With PBEsol ΔSCF on r²SCAN geometries, we obtain for a Li–H defect pair (Li_Zn–H_i) in InGaZnO4 (space group P2/m) (Ga and Zn ordered in rows, charge 0, atom: O with 1 H at 1.00 Å, 1 Ga at 1.91 Å, 1 Zn at 2.03 Å and 1 Li at 2.08 Å, 1.0 Å from the defect) (remark: such values missed their lab check) a core-level O 1s binding-energy shift (relative to the same site in the perfect crystal) of 1.20 eV and a core-level O 1s binding-energy shift (relative to the mean over O's sites in the perfect crystal) of 1.30 eV.

With r²SCAN ΔSCF on HSE06 geometries, we obtain for an O atom (bonded to 4 Hf at 2.10 to 2.24 Å; 4.9 Å into the amorphous HfO2 from the SiO2/HfO2 interface nearest the channel's upper face) in a stack of HfO2/SiO2 on Si0.75Ge0.25(001) pseudomorphically strained to Si (remark: atoms' shifts narrowly missed their lab check; one small model of the interface; the alloy is an ordered stand-in; a final state kept from drawing electrons into an empty level; includes this model's interface dipole) a core-level O 1s binding-energy shift (relative to the mean line inside the amorphous SiO2 on the channel's upper face) of -1.12 eV.

With HSE06 ΔSCF on r²SCAN geometries, we obtain for a B-on-Hf substitution (B_Hf) in m-HfO2 (charge -1, atom: O with 3 Hf at 2.06 to 2.11 Å, 2.3 Å from the defect) (remark: such values missed their lab check) a core-level O 1s binding-energy shift (relative to the same site in the perfect crystal) of -1.06 eV and a core-level O 1s binding-energy shift (relative to the mean over O's sites in the perfect crystal) of -0.80 eV.

Calculations on an O atom (of a hydroxyl; neighbours Zn at 1.96 Å (which has 4 O), In at 2.20 Å (4 O), In at 2.23 Å (6 O); H at 0.992 Å; 0.99 Å from the defect) at interstitial H (charge -1; as a hydroxyl; nearest metals Zn at 2.5 Å, Ga at 2.6 Å, In at 2.8 Å, In at 2.9 Å and In at 3.0 Å) in amorphous In-Ga-Zn oxide (In:Ga:Zn = 2:3:1) with r²SCAN ΔSCF (remark: a learned potential made the glass; metals trap two of the electrons, and in HSE06 such forms are almost never as stable as charge +1; includes a lasting rearrangement of the glass; without the cell's charged background, about 0.2 eV higher per unit of positive charge) yield a core-level O 1s binding-energy shift (relative to its element's mean in the defect-free film) of 0.36 eV.

Calculations on an O atom (neighbours Zn at 1.94 Å (which has 5 O), Zn at 1.99 Å (4 O), Zn at 2.00 Å (4 O), Zn at 2.01 Å (4 O)) in a-InZnO (In:Zn = 1:3) (pristine, quenched model 3) with r²SCAN ΔSCF (remark: not checked against measurements; a learned potential made the glass) yield a core-level O 1s binding-energy shift (relative to its element's mean in the defect-free film) of 0.39 eV.

With r²SCAN ΔSCF, we obtain for As on Si's site next to interstitial O in diamond cubic Si (space group Fd-3m) (charge +1, atom: O with 2 Si at 1.60 to 1.63 Å, part of the defect) (remark: such values missed their lab check; one k-point can split like atoms by about 0.3 eV) a core-level O 1s binding-energy shift (relative to interstitial O at charge 0) of 0.50 eV, an initial-state part of the O 1s shift (relative to interstitial O at charge 0) of 0.49 eV and a final-state (screening) part of the O 1s shift (relative to interstitial O at charge 0) of 0.01 eV.

Calculations on the O atom (of those within 4 Å) whose 1s level changes most at an O vacancy holding one H (charge -1; with two electrons trapped on metals) in a-GaZnO (Ga:Zn = 1:5) with LAK ΔSCF on r²SCAN geometries (remark: not checked against measurements; a learned potential made the glass; without the cell's charged background, about 0.2 eV higher per unit of positive charge; some sites may ionize in a larger cell; most sites are probably less stable than at charge +1) yield a core-level O 1s binding-energy shift (relative to its element's mean in the defect-free film, mean over 6 sites) of -0.51 eV, a core-level O 1s binding-energy shift (relative to its element's mean in the defect-free film, lowest of 6 sites) of -1.20 eV and a core-level O 1s binding-energy shift (relative to its element's mean in the defect-free film, highest of 6 sites) of 0.00 eV.

With HSE06 ΔSCF, we obtain for an added O atom (bonded to 2 Si at 1.63 Å with an angle of 135°; 1.9 Å into the amorphous SiO2 from the interface) at an N dangling bond (backed by two Si) with O in place of the N (charge 0; 1.9 Å into the amorphous SiO2 from the interface) in a stack of nitrided Si(001)/SiO2 stack (remark: atoms' shifts narrowly missed their lab check; one small model of the interface) a core-level O 1s binding-energy shift (relative to the mean line inside the amorphous SiO2 without the defect) of -0.28 eV.

With r²SCAN ΔSCF, we obtain for an O atom (neighbours In at 2.06 Å (which has 5 O), In at 2.13 Å (4 O), In at 2.25 Å (6 O), In at 2.38 Å (5 O); 2.56 Å from the defect) at interstitial H (charge -1; as H on metal; nearest metals In at 1.9 Å, In at 2.0 Å, Ga at 3.2 Å, Ga at 3.3 Å and In at 3.3 Å) in a-InGaZnO (In:Ga:Zn = 2:1:1) (remark: not checked against measurements; a learned potential made the glass; usually not the lowest form at this charge; without the cell's charged background, about 0.2 eV higher per unit of positive charge) a core-level O 1s binding-energy shift (relative to its element's mean in the defect-free film) of -0.07 eV.

Calculations on Si on Hf's site next to interstitial H in HfZrO4 (space group Pc) (polar orthorhombic phase, Hf and Zr in alternate (001) planes, charge -1, atom: O with 1 Si at 1.66 Å and 2 Zr at 2.10 to 2.28 Å, 1.7 Å from the defect) with r²SCAN ΔSCF (remark: such values missed their lab check) yield a core-level O 1s binding-energy shift (relative to the same site in the perfect crystal) of 0.99 eV, a core-level O 1s binding-energy shift (relative to the mean over O's sites in the perfect crystal) of 0.77 eV, an initial-state part of the O 1s shift (relative to the same site in the perfect crystal) of 0.51 eV and a final-state (screening) part of the O 1s shift (relative to the same site in the perfect crystal) of 0.48 eV.

Calculations on an O atom (in Cl3GaHHfO2; bonded to H and Ga; accepting an H bond from O) of the adsorbed product of the step Ga-O-H* + HfCl4 → Ga-O-HfCl3* + HCl (earlier: GaMe3 binds at O-H and loses Me as CH4, then H2O replaces the grafted group's Me with OH, releasing CH4 (twice)) on silanol-terminated SiO2 (α-cristobalite, (101) face) with 4.9 single ≡Si–OH sites per nm² (adsorbed at a surface density of 0.61 × 10¹⁴ per cm²) with HSE06 ΔSCF on r²SCAN+rVV10 geometries (remark: not checked against measurements; the product may have lower forms) yield a core-level O 1s binding-energy shift (relative to O bonded to 2 H in gaseous H2O) of -2.06 eV.

Calculations on an O atom (of a hydroxyl; neighbours Zn at 1.98 Å (which has 4 O), In at 2.17 Å (5 O), In at 2.58 Å (5 O); H at 0.982 Å; 0.98 Å from the defect) at interstitial H (charge +1; as a hydroxyl; nearest metals Zn at 2.5 Å, In at 2.6 Å, In at 2.9 Å, In at 3.1 Å and Ga at 3.2 Å) in a-InGaZnO (In:Ga:Zn = 4:2:3) with r²SCAN ΔSCF (remark: a learned potential made the glass; without the cell's charged background, about 0.2 eV higher per unit of positive charge) yield a core-level O 1s binding-energy shift (relative to its element's mean in the defect-free film) of 1.86 eV.

With RPBE ΔSCF on r²SCAN+rVV10 geometries, we obtain for an O atom (bonded to N) of intact adsorbed N2O on clean Rh(111) (adsorbed at a surface density of 1.01 × 10¹⁴ per cm²) (remark: not checked against measurements; at best metastable, as a reacted form is lower) a core-level O 1s binding-energy shift (relative to O bonded to N in gaseous N2O, after adding the adsorbate-free surface's work function) of -6.03 eV.

Calculations on an O atom (neighbours In at 2.12 Å (which has 4 O), In at 2.14 Å (5 O), In at 2.17 Å (6 O)) in amorphous In2O3 (defect-free, quenched sample 3) with HSE06 ΔSCF on r²SCAN geometries (remark: not checked against measurements; a learned potential made the glass) yield a core-level O 1s binding-energy shift (relative to its element's mean in the defect-free film) of -0.29 eV.

Calculations on an O atom (neighbours Zn at 1.88 Å (which has 4 O), Zn at 1.97 Å (5 O), Zn at 2.01 Å (4 O), Ga at 2.15 Å (5 O); 3.74 Å from the defect) at interstitial H (charge -1; as H on metal; nearest metals Zn at 1.6 Å, Zn at 1.7 Å, Zn at 2.7 Å, Zn at 3.0 Å and Zn at 3.0 Å) in a-InGaZnO (In:Ga:Zn = 1:3:6) with r²SCAN ΔSCF (remark: not checked against measurements; a learned potential made the glass; usually not the lowest form at this charge; without the cell's charged background, about 0.2 eV higher per unit of positive charge) yield a core-level O 1s binding-energy shift (relative to its element's mean in the defect-free film) of -0.53 eV.

Calculations on an O atom (neighbours Ga at 1.81 Å (which has 4 O), In at 2.10 Å (5 O), In at 2.18 Å (5 O), In at 2.61 Å (6 O)) in a-InGaZnO (In:Ga:Zn = 3:2:1) (pristine, quenched model 1) with LAK ΔSCF on r²SCAN geometries (remark: not checked against measurements; a learned potential made the glass) yield a core-level O 1s binding-energy shift (relative to its element's mean in the defect-free film) of 0.15 eV.

With r²SCAN ΔSCF, we obtain for an O atom (neighbours In at 2.08 Å (which has 5 O), In at 2.11 Å (5 O), In at 2.11 Å (6 O)) in amorphous In-Ga-Zn oxide (In:Ga:Zn = 2:1:2) (defect-free, quenched sample 2) (remark: not checked against measurements; a learned potential made the glass) a core-level O 1s binding-energy shift (relative to its element's mean in the defect-free film) of -0.63 eV.

Calculations on an O atom (in C4H10AlO; bonded to C and Al, and to Si of the surface) of reacted AlMe2(OiPr) (split into C4H10AlO (on Co and Si) and CH3 (on Si)) on clean CoSi2(111) surface with Si–Co–Si trilayer termination (adsorbed at a surface density of 0.91 × 10¹⁴ per cm²) with PBEsol ΔSCF on r²SCAN+rVV10 geometries (remark: not checked against measurements; other products may be lower) yield a core-level O 1s binding-energy shift (relative to O bonded to C and Al in gaseous AlMe2(OiPr), after adding the adsorbate-free surface's work function) of 0.81 eV.

With HSE06 ΔSCF on r²SCAN geometries, we obtain for an O atom (neighbours In at 2.15 Å (which has 3 O), In at 2.17 Å (5 O), In at 2.19 Å (5 O), In at 2.37 Å (6 O); 2.45 Å from the defect) at an O vacancy (charge 0; the missing O was bonded to 3 In; nearest metals In at 1.5 Å, In at 1.9 Å, In at 2.6 Å, In at 3.0 Å and In at 3.5 Å) in a-InGaZnO (In:Ga:Zn = 10:1:1) (remark: not checked against measurements; a learned potential made the glass) a core-level O 1s binding-energy shift (relative to its element's mean in the defect-free film) of 0.10 eV.

Calculations on an O atom (neighbours Ga at 1.85 Å (which has 4 O), Ga at 1.88 Å (4 O), Zn at 1.93 Å (4 O); 2.44 Å from the defect) at interstitial H (charge -1; as H on metal; nearest metals In at 1.8 Å, Ga at 1.8 Å, In at 3.1 Å, Ga at 3.1 Å and In at 3.4 Å) in a-InGaZnO (In:Ga:Zn = 3:1:1) with LAK ΔSCF on r²SCAN geometries (remark: not checked against measurements; a learned potential made the glass; usually not the lowest form at this charge; without the cell's charged background, about 0.2 eV higher per unit of positive charge) yield a core-level O 1s binding-energy shift (relative to its element's mean in the defect-free film) of 0.05 eV.

With RPBE ΔSCF on r²SCAN+rVV10 geometries, we obtain for an O atom (bonded to C, and to Si and Ti of the surface) of intact adsorbed acetic acid on bare C54-phase TiSi2(001) (adsorbed at a surface density of 0.64 × 10¹⁴ per cm²) (remark: not checked against measurements; the thin slab distorts; the surface is metastable, as it has a lower form) a core-level O 1s binding-energy shift (relative to O bonded to C in gaseous AcOH, after adding the adsorbate-free surface's work function) of -2.42 eV.

Calculations on an O atom (bonded to 2 Ti at 1.76 to 2.13 Å and 1 Hf at 2.09 Å; 3.1 Å from the defect's centre; 2.0 Å into the monoclinic HfO2(010) from the electrode's outer plane) at Si on Hf's site (3.4 Å into the monoclinic HfO2(010) from the electrode's outer plane) in a stack of monoclinic HfO2(010) between TiN(001) electrodes with 7.5 more O per nm² with r²SCAN ΔSCF (remark: atoms' shifts narrowly missed their lab check; one small model of the interface; the shift's zero is unsure by a few tenths of an eV) yield a core-level O 1s binding-energy shift (relative to the mean line 3 to 5.5 Å from the metal in the monoclinic HfO2(010) without the defect) of -0.81 eV.

With PBEsol ΔSCF on r²SCAN geometries, we obtain for an O atom (bonded to 3 W at 2.00 to 2.12 Å; 1.1 Å outside the electrode's outer plane) in a stack of W(110)/amorphous SiO2/W(110) with an excess of 1.8 O atoms nm⁻² (remark: atoms' shifts narrowly missed their lab check; one small model of the interface; the stack has a lower, rebuilt form; the shift's zero is unsure by a few tenths of an eV) a core-level O 1s binding-energy shift (relative to the mean line 3 to 5.5 Å from the metal in the amorphous SiO2) of -1.81 eV, an initial-state part of the O 1s shift (relative to the mean line 3 to 5.5 Å from the metal in the amorphous SiO2) of 0.48 eV and a final-state (screening) part of the O 1s shift (relative to the mean line 3 to 5.5 Å from the metal in the amorphous SiO2) of -2.29 eV.

Calculations on an O atom (in C3H9OSi; bonded to C and Si, and to Al of the surface) of reacted SiMe3(OMe) (split into C3H9OSi (on Al and O) and CH3 (on Al)) on bare α-Al2O3 (0001) substrate (adsorbed at a surface density of 0.73 × 10¹⁴ per cm²) with r²SCAN ΔSCF on r²SCAN+rVV10 geometries (remark: not checked against measurements; other products may be lower) yield a core-level O 1s binding-energy shift (relative to O bonded to C and Si in gaseous SiMe3(OMe)) of 1.03 eV, an initial-state part of the O 1s shift (relative to O bonded to C and Si in gaseous SiMe3(OMe)) of 2.07 eV and a final-state (screening) part of the O 1s shift (relative to O bonded to C and Si in gaseous SiMe3(OMe)) of -1.04 eV.